First-principles data

With r2SCAN meta-GGA, we obtain for Pt4Zn (#87) an occupation n_5d per Pt atom of 9.1, a barycentre of the filled part of the Pt 5d band referenced to the Fermi energy of -3.41 eV, an occupation n_3d per Zn atom of 10 and a barycentre of the filled part of the Zn 3d band referenced to the Fermi energy of -7.36 eV. With r2SCAN+U+rVV10, we obtain for VHCl4 (#15) an occupation n_3d per V atom of 3.4, a centroid of the occupied V 3d PDOS (E_VBM = 0) of -1.89 eV, an occupation n_1s per H atom of 0.5, a centroid of the occupied H 1s PDOS (E_VBM = 0) of -6.09 eV, an occupation n_3p per Cl atom of 5.4 and a centroid of the occupied Cl 3p PDOS (E_VBM = 0) of -2.61 eV. With r2SCAN meta-GGA, we obtain for ZrRhB4 (#55) an occupation n_4d per Zr atom of 2.8, a barycentre of the filled part of the Zr 4d band referenced to the Fermi energy of -4.17 eV, an occupation n_4d per Rh atom of 8.0, a barycentre of the filled part of the Rh 4d band referenced to the Fermi energy of -4.32 eV, an occupation n_2p per B atom of 2.5 and a barycentre of the filled part of the B 2p band referenced to the Fermi energy of -5.62 eV. Calculations on LaAl2B28 (#1) with r2SCAN meta-GGA yield an occupation n_2p per B atom of 2.4 and a centroid of the occupied B 2p PDOS (E_VBM = 0) of -5.83 eV. Calculations on Sc3Ni2Zn3 (#189) with r2SCAN meta-GGA yield an occupation n_3d per Sc atom of 2.1, a barycentre of the filled part of the Sc 3d band referenced to the Fermi energy of -1.97 eV, an occupation n_3d per Ni atom of 8.9, a barycentre of the filled part of the Ni 3d band referenced to the Fermi energy of -2.16 eV, an occupation n_3d per Zn atom of 10 and a barycentre of the filled part of the Zn 3d band referenced to the Fermi energy of -7.33 eV. Calculations on SrSbSe2F (P4/nmm) with r2SCAN+rVV10 yield an occupation n_5s per Sb atom of 1.9, a barycentre of the filled part of the Sb 5s band referenced to the Fermi energy of -9.04 eV, an occupation n_5p per Sb atom of 2.2, a barycentre of the filled part of the Sb 5p band referenced to the Fermi energy of -3.81 eV, an occupation n_4p per Se atom of 4.7 and a barycentre of the filled part of the Se 4p band referenced to the Fermi energy of -2.58 eV. Calculations on Ac2SiO4(CO3) (#2) with r2SCAN meta-GGA yield an occupation n_6d per Ac atom of 1.0, a centroid of the occupied Ac 6d PDOS (E_VBM = 0) of -3.06 eV, an occupation n_5f per Ac atom of 0.4, a centroid of the occupied Ac 5f PDOS (E_VBM = 0) of -2.46 eV, an occupation n_3p per Si atom of 0.9 and a centroid of the occupied Si 3p PDOS (E_VBM = 0) of -3.69 eV. With r2SCAN meta-GGA, we obtain for Ta12V (#166) an occupation n_5d per Ta atom of 4.0, a barycentre of the filled part of the Ta 5d band referenced to the Fermi energy of -1.73 eV, an occupation n_3d per V atom of 3.9 and a barycentre of the filled part of the V 3d band referenced to the Fermi energy of -1.24 eV.